DFT results

Calculations on Tc replacing Sn (TcSn) in tetragonal rutile stannic oxide (most favourable atomic arrangement for each defect charge) with DFT-HSE06 (remark: the supercell may bias an open shell's anisotropy; not checked against measurements) yield a rate of change of formation energy with (001) in-plane biaxial tensile strain at charge 0 of 46 meV/% and a strain derivative of the defect formation energy under uniaxial tension along [100], charge state 0 of 10 meV/%.